Simulation summary

According to PBEsol, Al₅Mn₂Sc [I4/mmm] (remark: without LO-TO splitting) has a top optical phonon of 363 cm-1.
According to PBEsol, Ta5W6Mo [Immm] (remark: without LO-TO splitting) has a top optical phonon of 229 cm-1.
At the PBEsol level, Ni₈P [I4/mmm] (remark: without LO-TO splitting) shows a top optical phonon of 305 cm-1.
At the PBEsol level, MgY3Ir3Zn2 [Amm2] (remark: without LO-TO splitting) shows a top optical phonon of 290 cm-1.
At the PET-OMat-S (machine-learned potential) level, Al₃Cu₂NiY₃ [P6̄2m] (remark: without LO-TO splitting) shows a top optical phonon of 267 cm-1.
According to MACE-MPA-0 (machine-learned potential), HfNbCoSi2 [C2/m] (remark: without LO-TO splitting) has a top optical phonon of 455 cm-1.
At the PET-OMAD-S (machine-learned potential) level, CaZnPH [P63mc] (remark: without LO-TO splitting) shows a top optical phonon of 1365 cm-1.
At the PET-OMat-S (machine-learned potential) level, TiZr₂Hf₂N₅ [I4mm] (remark: without LO-TO splitting) shows a top optical phonon of 602 cm-1.